Simulation summary

[r²SCAN] bare Si(111), with adatoms and rest atoms (2×2), one impact of a neutral 25 eV Ar atom, incident along the surface normal, on a trajectory passing 1.28 Å from the Si atom 1.3 Å below the top and 1.35 Å from the Si atom 1.8 Å below the top, substrate at 0 K (remark: not checked against measurements; not converged with the k-mesh; one trajectory, not a mean): net energy change of the relaxed slab plus any departed species at rest, relative to the pristine slab and the free projectile = 4.87 eV
[binary-encounter-Bethe (BEB) theory on Hartree-Fock orbitals with an ωB97M-V threshold] gaseous BMe2(Me-amd), name: (N,N'-dimethylacetamidinato)dimethylborane (remark: not checked against measurements): electron impact energy at maximum σ_ion = 76 eV